First-principles data

rock-salt hafnium nitride in Fm-3m, cubic, strained +5.4% in shear between [110] and [001] / PET-OMAD-S (machine-learned potential) / minimum optical phonon frequency ω_min at the Γ point (imaginary modes negative) 495.7 cm⁻¹
Rh7Ti in Fm-3m, cubic / GFN1-xTB (tight binding) / minimum optical phonon frequency ω_min at the Γ point (imaginary modes negative) 104.1 cm⁻¹
NbSbV2 in Ama2, orthorhombic / SevenNet-0 (machine-learned potential) / minimum optical phonon frequency ω_min at the Γ point (imaginary modes negative) 78.02 cm⁻¹
BiK2LaTe4 in P2/m, monoclinic / r2SCAN / minimum optical phonon frequency ω_min at the Γ point (imaginary modes negative) 34.05 cm⁻¹ / ⟨ε∞⟩ 7.357 / long-wavelength refractive index n∞ averaged over polarisation directions 2.712
GaNi4Y in Cmmm, orthorhombic, cell parameters taken from YNi4Si / PET-OMat-S (machine-learned potential) / minimum optical phonon frequency ω_min at the Γ point (imaginary modes negative) 110.7 cm⁻¹
CoCu5 in P4/mmm, tetragonal, uniaxial [001] strain of +1.5% / MEAM (force field) / minimum optical phonon frequency ω_min at the Γ point (imaginary modes negative) 78.49 cm⁻¹
Ag2SrZn2 in I4/mmm, tetragonal / PET-MAD-S 1.6 (machine-learned potential) / minimum optical phonon frequency ω_min at the Γ point (imaginary modes negative) 54.40 cm⁻¹
Al3Ga2Mg3Pd in P-62m, hexagonal / HSE06 / minimum optical phonon frequency ω_min at the Γ point (imaginary modes negative) 112.9 cm⁻¹
chalcopyrite zinc germanium arsenide, P = 2 GPa / PET-MAD-S 1.6+D3(BJ) (machine-learned potential) / minimum optical phonon frequency ω_min at the Γ point (imaginary modes negative) 74.12 cm⁻¹
BaHf3O8Sr in Cm, monoclinic / r2SCAN / minimum optical phonon frequency ω_min at the Γ point (imaginary modes negative) 85.11 cm⁻¹
SrZrO3 (SZO) in R-3, rhombohedral / r2SCAN / minimum optical phonon frequency ω_min at the Γ point (imaginary modes negative) 133.3 cm⁻¹ / κl,avg (300 K) 7.283 W/m·K / κ_lat ⊥ c at 300 K 7.783 W/m·K / lattice thermal conductivity (κxx + κyy + κzz)/3 at 300 K with one isotope per element 7.315 W/m·K [experiment: SrZrO3 (Pnma): thermal conductivity = 0.0226 W/(cm K) (ceramic, 298.2 K, 88% dense)]
C5Si4Ti in I-4m2, tetragonal / r2SCAN / minimum optical phonon frequency ω_min at the Γ point (imaginary modes negative) 161.0 cm⁻¹ / κl,avg (300 K) 126.6 W/m·K / κ_lat ⊥ c at 300 K 160.6 W/m·K / lattice thermal conductivity (κxx + κyy + κzz)/3 at 300 K with one isotope per element 142.3 W/m·K